{"compound": "AlGa6Sb7", "space_group": "#8", "system": "neutral vacant gallium site (site 6 of 6), calculated in a cell of 42 atoms", "method": "DFT (PBEsol)", "maximum local spin moment [μB]": 0.085}
{"compound": "Hf2ScB6", "space_group": "#162", "system": "tungsten at the hafnium position, 1 out of 12", "method": "HSE06 hybrid DFT", "near-Fermi-level density of states (DOS, window half-width ≈ 0.4 eV) [states/eV per atom]": 0.104}